Simulation summary

O-vacancy defect near the interface of an amorphous Al₂O₃ film on amorphous SiO₂, 1.2 Å into the amorphous Al2O3 from interface 2, at a site bonded to 2 Al; TASK (remark: one site in one model; includes a wider rearrangement of the stack; not converged with the cell's size; a lower structure may be missing; the same calculation in HSE06 missed its lab check); effective correlation energy U for defect charge q = +1: -0.42 eV
an N vacancy near the interface of SiO2 on Si3N4, 6.2 Å into the amorphous Si3N4 from interface 2, at a site bonded to 3 Si; DFT (r2SCAN) (remark: one site in one model; a nearby site is lower; a lower state of another sort isn't counted; the same calculation in HSE06 missed its lab check); effective correlation energy U for defect charge q = +1: 1.26 eV; effective correlation energy U for defect charge q = 0: 1.14 eV